Computed values

orthorhombic IrSi [Pnma, #62], 0.2 at.% excess Ir | RPBE + transition-state theory with r2SCAN vibrations (remark: the same calculation in r2SCAN missed its lab check on diffusion in compounds; the perfect crystal would probably distort at 0 K; a lower path may exist; the crystal distorts easily, so it may depend on the cell; may not be converged with the cell's size) | Arrhenius activation energy of the c-axis mass-transport diffusion coefficient of Ir (not the tracer coefficient) at 300 °C: 1.87 eV | lg D of Ir parallel to c at 100 °C, mass-transport diffusivity rather than tracer diffusivity, D in cm² s⁻¹: -31.2 | lg D of Ir parallel to c at 300 °C, mass-transport diffusivity rather than tracer diffusivity, D in cm² s⁻¹: -22.4 | lg D of Ir parallel to c at 400 °C, mass-transport diffusivity rather than tracer diffusivity, D in cm² s⁻¹: -19.9
antipolar Pbca HfO2 with a cation-site Ca fraction of 3.12% and O-site vacancy fractions of 1.56% compensating plus 1.56% uncompensated, stress-free, one quasi-random Hf31CaO62 cell | r2SCAN+rVV10 | effective CN of Ca: 6.0 | average bond length lav of Ca: 2.296 Å | effective CN of Hf: 6.6 | average bond length lav of Hf: 2.129 Å | effective CN of O: 3.4 | average bond length lav of O: 2.130 Å